Crystal & Symmetry & Case & Method & Remark & Result & experimental value \\
\hline
SiGe2 & C2221 & - & GGA-PBEsol & - & Voigt–Reuss–Hill shear modulus 52.00 GPa; VRH Young's modulus 123.5 GPa; Hill-averaged Poisson ratio 0.188; Vickers hardness HV from an empirical formula 7.852 GPa; polycrystalline longitudinal elastic wave velocity vl 5.254 km/s; isotropic aggregate VS 3.258 km/s & - \\
KHfO3 & C2/m & - & MACE-MPA-0+D3(BJ) (machine-learned potential) & - & average volume per atom 14.3 Å³/atom & - \\
PdNiF2(11-20) slab & R-3m & 7.1-Å-thick slab & GGA-PBEsol & - & calculated Eg 0.00 eV & - \\
LaAuCu4 & F-43m & platinum incorporated on the gold sublattice (PtAu), site fraction 1/4 & DFT-LDA & - & N(E) within ~0.4 eV of EF 0.477 states/eV per atom & - \\
Mg2AgAlS4 & I-42m & (100) surface, 8.5 Å film & GGA-PBEsol & - & conduction band minimum below the vacuum level 4.64 eV & - \\
β-FeB & Pnma & (001) surface, 7.9 Å film & r²SCAN & doubtful: it includes the strain energy of another functional's geometry & surface energy per unit area 2.41 J/m² & - \\
manganese(II) telluride (MnTe) & I-4m2 & - & HSE & - & calculated largest spacing between adjacent energy levels near the Fermi level 2.940 eV; calculated energy gap between occupied and unoccupied states 2.940 eV; max. atomic spin moment ms 4.617 Bohr magnetons & MnTe (NiAs type, P63/mmc): band gap = 1.3 eV, ordered moment = 5 μB (for Mn) \\
YNiSiN & - & (100)-oriented film, thickness: approx. 7 Å, indexing: ordered cell, substitution: Fe for outermost Ni & GGA-PBEsol & - & work function 3.75 eV & - \\